Computed values

[r2SCAN] Rb2Sr2W3O12 (R-3): D_calc = 7.27 g/cm³, formation energy with respect to competing phases = 132 meV atom⁻¹, cohesive energy = 5.88 eV atom⁻¹
[r2SCAN+rVV10] RbSn2I2F (P-3m1): D_calc = 4.49 g/cm³, formation energy with respect to competing phases = 312 meV atom⁻¹, cohesive energy = 2.95 eV atom⁻¹, density of states at the Fermi level = 0.18 per eV per atom